First-principles data

* As2 B3 N1 in Imm2: r2SCAN density ρ 5.010 g/cc, avg. NN distance r_NN 1.763 Å, unit-cell parameter a 3.144 Å, lattice parameter b 9.381 Å, cell length c 4.412 Å, average of the 4 shortest interatomic distances from the N site 1.688 Å
* C5 Si3 Ti2 in R3m: PBE density ρ 3.445 g/cc, avg. NN distance r_NN 1.925 Å, unit-cell parameter a 3.184 Å, cell length c 39.52 Å, average of the 4 shortest interatomic distances from the Ti site 2.018 Å
* Al1 N5 Sc3 Y1 in I4mm: PBEsol density ρ 4.665 g/cc, avg. NN distance r_NN 2.121 Å, unit-cell parameter a 3.209 Å, cell length c 22.18 Å, average of the 6 shortest interatomic distances from the Al site 2.185 Å
* ScTe in Fm-3m: PBEsol density ρ 5.887 g/cc, avg. NN distance r_NN 2.898 Å, unit-cell parameter a 5.796 Å, average of the 6 shortest interatomic distances from the Te site 2.898 Å [experiment: ScTe (hexagonal, P63/mmc): density 5.65 g/cm³ (298 K)]
* Se3 Te1 W2 in P-6m2, P3m1 chemical order, 15% hetero-pairs: PBE+D3(BJ) density ρ 9.695 g/cc, avg. NN distance r_NN 2.571 Å, unit-cell parameter a 3.333 Å, cell length c 26.07 Å
* As1 Cs1 Te2 in P4/mbm: r2SCAN density ρ 4.904 g/cc, avg. NN distance r_NN 3.042 Å, unit-cell parameter a 8.996 Å, cell length c 3.875 Å, average of the 14 shortest interatomic distances from the Cs site 4.076 Å
* As2 Ga3 P1 in Imm2: LDA density ρ 5.086 g/cc, avg. NN distance r_NN 2.369 Å, unit-cell parameter a 3.919 Å, lattice parameter b 11.75 Å, cell length c 5.532 Å, average of the 4 shortest interatomic distances from the Ga site 2.398 Å
* Cs2 O1 S3 Y2 in Pm: r2SCAN density ρ 4.284 g/cc, avg. NN distance r_NN 2.724 Å, unit-cell parameter a 6.825 Å, lattice parameter b 3.930 Å, cell length c 8.359 Å, β (conventional cell) 106.1 deg